According to r2SCAN+rVV10, the reaction Al-O + CH3OH → Al-OCH3 + H-O of one molecule with one Al-O bond in non-crystalline Al₂O₃ (at one 1.81 Å bond picked as typical, with the attacked Al bonded to 4 O, and the leaving O to 4 Al at angles of 105°, 106° and 109° to the bond, before the molecule comes) (remark: a learned potential made the glass) has a net charge on the attacked Al by Bader partitioning of 2.48 e and a Bader charge on the leaving O atom of -1.70 e.

According to r2SCAN+rVV10, the reaction Al-N + NH3 → Al-NH2 + H-N of one molecule with one Al-N bond in non-crystalline AlN (at one 2.06 Å bond picked as typical, with the attacked Al bonded to 4 N, and the leaving N to 5 Al at angles of 90°, 96°, 110° and 154° to the bond, before the molecule comes) (remark: a learned potential made the glass) has a net charge on the attacked Al by Bader partitioning of 2.39 e and a Bader charge on the leaving N atom of -2.44 e.